PBEsol on HSE06 geometries predicts that Ir on the Ga site (IrGa) in hexagonal gallium nitride (charge 0, spin 1, about Cs symmetry, nucleus: Ga with 4 N at 1.93 to 1.95 Å, 3.15 Å from the atom with the most spin, mean of 2 alike) (remark: the isotropic part lacks core polarization) has a ⁶⁹Ga isotropic hyperfine coupling of 17.8 MHz and a Ga-69 dipolar hyperfine constant A_dip (A∥ = A_iso + 2A_dip) of -1.45 MHz.